Compound; Case; Functional; Remark; Log10 of the rate constant of crossing the barrier in s⁻¹ (from the adsorbed state, 25 °C); Log10 of the rate constant of crossing the barrier in s⁻¹ (from the adsorbed state, 250 °C); Log10 of the rate constant of crossing the barrier in s⁻¹ (from the adsorbed state, 600 °C)
amorphous SiO₂ slab carrying 4.1 F atoms per nm² of surface; "etch step (*O)SiF3 + HF(g) + HF(g) → *OH + HF(g) + SiF4(g) (HF breaking the last Si-O back bond, with a second HF as the proton's relay; once the site has reacted with 2 HF), initial d(Si-F) = 1.56, 1.57, 1.57 Å and d(Si-O) = 1.60 Å at the reacting Si, 1.60 Å bond broken, cell area 1.45 nm²"; transition-state theory on r²SCAN+rVV10; "this method missed its lab check on barriers; one patch of a glass that a learned potential made; one site of one small amorphous model; the surface is metastable, as it has a lower form"; -5.4; 1.4; 5.0